Calculated properties

a-GaZnO (Ga:Zn = 1:5), Zn atom (bonded to 4 O at 1.90 to 2.03 Å) (the higher in coupling of 2 such), pristine, quenched model 4; r²SCAN (remark: such values missed their lab check; a learned potential made the glass); ⁶⁷Zn quadrupole coupling constant (C_Q): 17.8 MHz; quadrupolar asymmetry parameter ηQ: 0.53